1. Au2PdZn3Zr3 (No. 189), Zn_i⁰ center, 27 atoms per supercell, pure elements as reference: HSE06 (remark: doubtful: it includes the strain energy of another functional's geometry) formation energy 1.50 eV
2. RbCuCl3 (C2/c), neutral Rb vacancy, 40-atom cell, from the pure elements: HSE06 (remark: doubtful: it includes the strain energy of another functional's geometry) formation energy 5.57 eV